Computed values

Ti8CN4 [P-4m2, tetragonal], manganese substitutional on titanium (site 1 of 4), substitution level 1/16
functional: HSE
remark: doubtful: the cell isn't fully relaxed
ΔE_sub: 2.33 eV

Rh6Zn5B [Immm, orthorhombic], (001) slab, 6.1 Å thin film
functional: GGA-PBEsol
workfunction: 4.83 eV

ZnSnAsSb [Cc, monoclinic], (010) slab, 12.9 Å thin film
functional: GGA-PBEsol
electron affinity (EA): 4.48 eV

MgLa2 [Cmcm, orthorhombic], (100) slab, 5.7 Å thin film
functional: HSE
remark: doubtful: it includes the strain energy of another functional's geometry
surface energy per unit area: 0.80 J m-2